Density: calculated and measured

### RbCdI3·H2O (Cc)
| source | value | notes |
|---|---|---|
| r2SCAN+rVV10 | 4.21 g/cm³ | calculated |
| DFT-PBEsol | 4.15 g/cm³ | calculated |
| expt. | 3.9 g/cm³ | single crystal, measured density |

### NaY(SeO3)2 (Pna21)
| source | value | notes |
|---|---|---|
| r2SCAN+rVV10 | 4.26 g/cm³ | calculated |
| DFT-r2SCAN | 4.13 g/cm³ | calculated |
| expt. | 4.132 g/cm³ | single crystal, calculated from X-ray cell, X-ray diffraction |

### zircon-type BiVO4
| source | value | notes |
|---|---|---|
| DFT-PBEsol | 6.29 g/cm³ | calculated |
| DFT-HSE06 | 6.28 g/cm³ | calculated |
| DFT-PBE | 6.066 g/cm³ | calculated |
| DFT-r2SCAN | 6.26 g/cm³ | calculated |
| r2SCAN+D4 | 6.31 g/cm³ | calculated |
| expt. | 6.25 g/cm³ | dreyerite, X-ray |

### HgGa2Te4 (I-4)
| source | value | notes |
|---|---|---|
| DFT-PBE | 5.989 g/cm³ | calculated |
| expt. | 6.42 g/cm³ | direct experimental density, not x-ray |
| expt. | 6.481 g/cm³ | tetragonal defect chalcopyrite type, X-ray density |

### Sr (Im-3m)
| source | value | notes |
|---|---|---|
| DFT-PBE | 2.705 g/cm³ | calculated |
| DFT-r2SCAN | 2.612 g/cm³ | calculated |
| DFT-PBEsol | 2.848 g/cm³ | calculated |
| r2SCAN+rVV10 | 2.67 g/cm³ | calculated |
| expt. | 2.52 g/cm³ | γ, bcc, high-temperature phase, actual measurement temperature unclear |

### CoBr2·2H2O (C2/m)
| source | value | notes |
|---|---|---|
| r2SCAN+rVV10 | 3.53 g/cm³ | calculated |
| r2SCAN+U+rVV10 | 3.48 g/cm³ | calculated |
| expt. | 3.388 g/cm³ | single crystal, 298 K, X-ray density, X-ray Weissenberg |

### cubic SrTiO3 (Pm-3m)
| source | value | notes |
|---|---|---|
| DFT-HSE06 | 5.16 g/cm³ | calculated |
| DFT-r2SCAN | 5.11 g/cm³ | calculated |
| DFT-PBE | 4.977 g/cm³ | calculated |
| DFT-PBEsol | 5.153 g/cm³ | calculated |
| DFT (LDA) | 5.291 g/cm³ | calculated |
| expt. | 5.122 g/cm³ | 293 K |
| expt. | 5.1 g/cm³ | - |
| expt. | 5.04 g/cm³ | - |

### rhombohedral B13N2
| source | value | notes |
|---|---|---|
| DFT-r2SCAN | 2.605 g/cm³ | calculated |
| expt. | 2.666 g/cm³ | - |

### Ca3Si2O7 (P21/c)
| source | value | notes |
|---|---|---|
| DFT-r2SCAN | 2.98 g/cm³ | calculated |
| r2SCAN+rVV10 | 3.02 g/cm³ | calculated |
| expt. | 3 g/cm³ | rankinite, calculated from X-ray cell |
| expt. | 2.97 g/cm³ | rankinite, directly measured |

### vanthoffite (Na6Mg(SO4)4)
| source | value | notes |
|---|---|---|
| r2SCAN+rVV10 | 2.8 g/cm³ | calculated |
| DFT-r2SCAN | 2.73 g/cm³ | calculated |
| expt. | 2.673 g/cm³ | vanthoffite, 298 K, X-ray diffraction |
| expt. | 2.69 g/cm³ | vanthoffite |

### Sr2GeS4 (P21/m)
| source | value | notes |
|---|---|---|
| r2SCAN+rVV10 | 3.59 g/cm³ | calculated |
| DFT-HSE06 | 3.505 g/cm³ | calculated |
| DFT-r2SCAN | 3.52 g/cm³ | calculated |
| expt. | 3.56 g/cm³ | monoclinic, calculated from X-ray cell |
| expt. | 3.51 g/cm³ | monoclinic |

### Ru2P (Pnma)
| source | value | notes |
|---|---|---|
| DFT-r2SCAN | 9.82 g/cm³ | calculated |
| DFT-PBE | 9.67 g/cm³ | calculated |
| DFT-PBEsol | 9.999 g/cm³ | calculated |
| expt. | 9.855 g/cm³ | x-ray |